DFT results

According to HSE, carbon diffusing interstitially in wurtzite BeO (path: the lowest for long-range travel, charge -2) (remark: a rival form or path lies close; not checked against measurements) has a migration volume (positive if pressure raises the barrier) of 0.9 Å^3, a rate of change of the diffusion barrier with equibiaxial tensile strain in the (001) plane of 27 meV/%, a min. dE_m/dε over orientations (uniaxial stress ∥ [100], tensile ε > 0) of -73 meV/% and a (∂E_m/∂ε)_max over orientations, uniaxial stress along [100], tension positive of 135 meV/%. At the r²SCAN level, Ag migration by the vacancy mechanism in rock-salt TiN (Fm-3m) (path: the lowest for long-range travel, on Ti's site, paired with a vacancy of Ti) (remark: a rival form or path lies close; not checked against measurements) shows a migration volume (positive if pressure raises the barrier) of 5.6 Å^3, a strain derivative of the migration barrier for biaxial strain in the (001) plane (tensile positive), minimum over orientations of -175 meV/%, a strain derivative of the migration barrier for biaxial strain in the (001) plane (tensile positive), maximum over orientations of -155 meV/%, a min. dE_m/dε over orientations (uniaxial stress ∥ [100], tensile ε > 0) of -72 meV/% and a (∂E_m/∂ε)_max over orientations, uniaxial stress along [100], tension positive of -56 meV/%. At the r²SCAN level, vacancy-mediated silicon diffusion on the rhodium sublattice in Rh (Fm-3m, no. 225) (path: the lowest for long-range travel) (remark: the same calculation in PBEsol missed its lab check) shows a migration volume (positive if pressure raises the barrier) of 2.6 Å^3, a strain derivative of the migration barrier for biaxial strain in the (111) plane (tensile positive), minimum over orientations of -88 meV/%, a strain derivative of the migration barrier for biaxial strain in the (111) plane (tensile positive), maximum over orientations of -8 meV/%, a min. dE_m/dε over orientations (uniaxial stress ∥ [100], tensile ε > 0) of -83 meV/% and a (∂E_m/∂ε)_max over orientations, uniaxial stress along [100], tension positive of 14 meV/%. According to HSE, Na migration by the vacancy mechanism in MgO (Fm-3m) (path: the lowest for long-range travel, on Mg's site, paired with a vacancy of Mg, charge -3) (remark: the pair may not be bound; a rival form or path lies close; not checked against measurements) has a migration volume (positive if pressure raises the barrier) of 3.8 Å^3, a strain derivative of the migration barrier for biaxial strain in the (001) plane (tensile positive), minimum over orientations of -148 meV/%, a strain derivative of the migration barrier for biaxial strain in the (001) plane (tensile positive), maximum over orientations of -6 meV/%, a min. dE_m/dε over orientations (uniaxial stress ∥ [110], tensile ε > 0) of -163 meV/% and a (∂E_m/∂ε)_max over orientations, uniaxial stress along [110], tension positive of 22 meV/%. At the r²SCAN level, Mg migration by the vacancy mechanism in beta-Ga2O3 (C2/m) (path: the lowest for long-range travel along one line, on Ga's site, paired with a vacancy of Ga, charge -4) (remark: the pair may not be bound; a rival form or path lies close; not checked against measurements) shows a migration volume (positive if pressure raises the barrier) of -3.1 Å^3, a rate of change of the diffusion barrier with equibiaxial tensile strain in the (001) plane of 44 meV/% and a strain derivative of the migration barrier for uniaxial stress along [100] (tensile strain positive) of 96 meV/%. At the RPBE level, fluorine diffusing interstitially in Al (Fm-3m, no. 225) (path: the lowest for long-range travel) (remark: the same calculation in PBEsol missed its lab check) shows a migration volume (positive if pressure raises the barrier) of 4.1 Å^3, a strain derivative of the migration barrier for biaxial strain in the (111) plane (tensile positive), minimum over orientations of -29 meV/%, a strain derivative of the migration barrier for biaxial strain in the (111) plane (tensile positive), maximum over orientations of -13 meV/%, a min. dE_m/dε over orientations (uniaxial stress ∥ [100], tensile ε > 0) of -12 meV/% and a (∂E_m/∂ε)_max over orientations, uniaxial stress along [100], tension positive of -3 meV/%. At the r²SCAN level, boron diffusing interstitially in o-HfO2 (Pca21, no. 29) (path: the lowest for long-range travel along one line, charge +3) (remark: a rival form or path lies close; not checked against measurements) shows a migration volume (positive if pressure raises the barrier) of -1.0 Å^3, a rate of change of the diffusion barrier with equibiaxial tensile strain in the (001) plane of -5 meV/% and a strain derivative of the migration barrier for uniaxial stress along [100] (tensile strain positive) of -1 meV/%. At the r²SCAN level, chlorine diffusing interstitially in rhombohedral perovskite LaAlO3 (path: the lowest for long-range travel, charge +1) (remark: rough, as the host's stress is far from linear; a rival form or path lies close; depends on the cell's size; not checked against measurements) shows a migration volume (positive if pressure raises the barrier) of -0.3 Å^3, a rate of change of the diffusion barrier with equibiaxial tensile strain in the (001) plane of 160 meV/%, a min. dE_m/dε over orientations (uniaxial stress ∥ [100], tensile ε > 0) of -17 meV/% and a (∂E_m/∂ε)_max over orientations, uniaxial stress along [100], tension positive of 79 meV/%. According to r²SCAN, vacancy-mediated aluminum diffusion on the titanium sublattice in α-Ti (P63/mmc, no. 194) (path: the lowest for long-range travel within one plane) (remark: a rival form or path lies close; the same calculation in PBEsol missed its lab check) has a migration volume (positive if pressure raises the barrier) of 1.2 Å^3, a rate of change of the diffusion barrier with equibiaxial tensile strain in the (001) plane of -52 meV/%, a min. dE_m/dε over orientations (uniaxial stress ∥ [100], tensile ε > 0) of -64 meV/% and a (∂E_m/∂ε)_max over orientations, uniaxial stress along [100], tension positive of 79 meV/%. At the GGA-PBEsol level, manganese diffusing interstitially in Ge-I (path: the lowest for long-range travel, charge +2) (remark: the same calculation in r2SCAN missed its lab check) shows a migration volume (positive if pressure raises the barrier) of 5.4 Å^3, a rate of change of the diffusion barrier with equibiaxial tensile strain in the (001) plane of -27 meV/%, a min. dE_m/dε over orientations (uniaxial stress ∥ [110], tensile ε > 0) of -18 meV/% and a (∂E_m/∂ε)_max over orientations, uniaxial stress along [110], tension positive of -8 meV/%. According to r²SCAN, gold diffusing interstitially in C (Fd-3m, no. 227) (path: the lowest for long-range travel, charge +1) (remark: this method missed its lab check) has a migration volume (positive if pressure raises the barrier) of 0.7 Å^3, a strain derivative of the migration barrier for biaxial strain in the (001) plane (tensile positive), minimum over orientations of -149 meV/%, a strain derivative of the migration barrier for biaxial strain in the (001) plane (tensile positive), maximum over orientations of 154 meV/%, a min. dE_m/dε over orientations (uniaxial stress ∥ [110], tensile ε > 0) of -161 meV/% and a (∂E_m/∂ε)_max over orientations, uniaxial stress along [110], tension positive of 313 meV/%. At the GGA-PBEsol level, vacancy-mediated scandium diffusion on the aluminum sublattice in alpha-Al2O3 (R-3c, no. 167) (path: the lowest for long-range travel, charge -3) (remark: a rival form or path lies close; not checked against measurements) shows a migration volume (positive if pressure raises the barrier) of 4.8 Å^3, a rate of change of the diffusion barrier with equibiaxial tensile strain in the (001) plane of -95 meV/%, a min. dE_m/dε over orientations (uniaxial stress ∥ [100], tensile ε > 0) of -115 meV/% and a (∂E_m/∂ε)_max over orientations, uniaxial stress along [100], tension positive of 49 meV/%. At the r²SCAN level, vacancy-mediated sulfur diffusion on the nitrogen sublattice in cubic ZrN (path: the lowest for long-range travel) (remark: a rival form or path lies close; not checked against measurements) shows a migration volume (positive if pressure raises the barrier) of 3.8 Å^3, a strain derivative of the migration barrier for biaxial strain in the (001) plane (tensile positive), minimum over orientations of -402 meV/%, a strain derivative of the migration barrier for biaxial strain in the (001) plane (tensile positive), maximum over orientations of 52 meV/%, a min. dE_m/dε over orientations (uniaxial stress ∥ [100], tensile ε > 0) of -166 meV/% and a (∂E_m/∂ε)_max over orientations, uniaxial stress along [100], tension positive of 209 meV/%. According to RPBE, vacancy-mediated magnesium diffusion on the ruthenium sublattice in hcp Ru (path: the lowest for long-range travel) (remark: a rival form or path lies close; the same calculation in PBEsol missed its lab check) has a migration volume (positive if pressure raises the barrier) of 1.8 Å^3, a rate of change of the diffusion barrier with equibiaxial tensile strain in the (001) plane of -61 meV/%, a min. dE_m/dε over orientations (uniaxial stress ∥ [100], tensile ε > 0) of -49 meV/% and a (∂E_m/∂ε)_max over orientations, uniaxial stress along [100], tension positive of 30 meV/%. At the r²SCAN level, O migration by the vacancy mechanism in wurtzite AlN (P63mc) (path: the lowest for long-range travel within one plane, on N's site, paired with a vacancy of N, charge +2) (remark: the pair may not be bound; a rival form or path lies close; a doubtful electronic state; not checked against measurements) shows a migration volume (positive if pressure raises the barrier) of 2.2 Å^3, a rate of change of the diffusion barrier with equibiaxial tensile strain in the (001) plane of -59 meV/%, a min. dE_m/dε over orientations (uniaxial stress ∥ [100], tensile ε > 0) of -80 meV/% and a (∂E_m/∂ε)_max over orientations, uniaxial stress along [100], tension positive of 76 meV/%. According to GGA-PBEsol, silver diffusing interstitially in wurtzite ZnO (path: the lowest for long-range travel within one plane, charge +1) (remark: a rival form or path lies close; not checked against measurements) has a migration volume (positive if pressure raises the barrier) of 3.1 Å^3, a rate of change of the diffusion barrier with equibiaxial tensile strain in the (001) plane of -34 meV/% and a strain derivative of the migration barrier for uniaxial stress along [100] (tensile strain positive) of -9 meV/%. At the HSE level, lithium diffusing interstitially in ordered Hf0.5Zr0.5O2 (Pc, no. 7) (an ordered alloy, path: the lowest for long-range travel along one line, charge +1) (remark: a rival form or path lies close; not checked against measurements) shows a migration volume (positive if pressure raises the barrier) of 0.1 Å^3, a rate of change of the diffusion barrier with equibiaxial tensile strain in the (001) plane of -2 meV/% and a strain derivative of the migration barrier for uniaxial stress along [100] (tensile strain positive) of -7 meV/%. According to HSE, arsenic diffusing interstitially in tetragonal GeO2 (path: the lowest for long-range travel along one line, charge +3) (remark: a rival form or path lies close; not checked against measurements) has a migration volume (positive if pressure raises the barrier) of 3.1 Å^3, a rate of change of the diffusion barrier with equibiaxial tensile strain in the (001) plane of -296 meV/%, a min. dE_m/dε over orientations (uniaxial stress ∥ [100], tensile ε > 0) of -155 meV/% and a (∂E_m/∂ε)_max over orientations, uniaxial stress along [100], tension positive of -7 meV/%. According to r²SCAN, Sn migration by the vacancy mechanism in 4H-SiC (P63mc) (path: the lowest for long-range travel within one plane, on Si's site, paired with a vacancy of Si, charge 0) (remark: a rival form or path lies close; not checked against measurements) has a migration volume (positive if pressure raises the barrier) of 11.8 Å^3. According to GGA-PBEsol, F migration by the interstitial mechanism in diamond cubic Si (Fd-3m) (path: the lowest for long-range travel, charge -1) (remark: the same calculation in r2SCAN missed its lab check) has a migration volume (positive if pressure raises the barrier) of 0.6 Å^3, a rate of change of the diffusion barrier with equibiaxial tensile strain in the (001) plane of -4 meV/%, a min. dE_m/dε over orientations (uniaxial stress ∥ [110], tensile ε > 0) of -38 meV/% and a (∂E_m/∂ε)_max over orientations, uniaxial stress along [110], tension positive of 35 meV/%. According to r²SCAN, carbon diffusing interstitially in zircon-type HfSiO4 (path: the lowest for long-range travel along one line, charge -2) (remark: a rival form or path lies close; not checked against measurements) has a migration volume (positive if pressure raises the barrier) of -7.9 Å^3, a rate of change of the diffusion barrier with equibiaxial tensile strain in the (001) plane of 271 meV/%, a min. dE_m/dε over orientations (uniaxial stress ∥ [100], tensile ε > 0) of 61 meV/% and a (∂E_m/∂ε)_max over orientations, uniaxial stress along [100], tension positive of 195 meV/%. According to RPBE, Cu migration by the vacancy mechanism in Mo (Im-3m) (path: the lowest for long-range travel, on Mo's site, paired with a vacancy of Mo) (remark: the same calculation in PBEsol missed its lab check) has a migration volume (positive if pressure raises the barrier) of -0.3 Å^3, a strain derivative of the migration barrier for biaxial strain in the (110) plane (tensile positive), minimum over orientations of -40 meV/%, a strain derivative of the migration barrier for biaxial strain in the (110) plane (tensile positive), maximum over orientations of 42 meV/%, a min. dE_m/dε over orientations (uniaxial stress ∥ [100], tensile ε > 0) of -15 meV/% and a (∂E_m/∂ε)_max over orientations, uniaxial stress along [100], tension positive of 11 meV/%. At the GGA-PBEsol level, H migration by the interstitial mechanism in Nb (Im-3m) (path: the lowest for long-range travel) (remark: an unconfirmed saddle; this method missed its lab check) shows a migration volume (positive if pressure raises the barrier) of 0.1 Å^3. According to GGA-PBEsol, Cu migration by the interstitial mechanism in bixbyite In2O3 (Ia-3) (path: the lowest for long-range travel, charge +2) (remark: a rival form or path lies close; not checked against measurements) has a migration volume (positive if pressure raises the barrier) of 4.7 Å^3.